Calculated properties

compound; space group; case; functional; remark; Q (V_W mechanism, equilibrium, W-rich, from the most stable site) [eV]; activation energy for W-vacancy-mediated diffusion at equilibrium under C-rich conditions, referenced to the most stable site [eV]
W2C; P-31m, trigonal; Rh in solid solution, chemical potentials bounded by the elemental phases or spontaneous vacancy formation, competing compounds not considered; RPBE on r²SCAN geometries; the same calculation in r2SCAN missed its lab check; 4.00; 3.95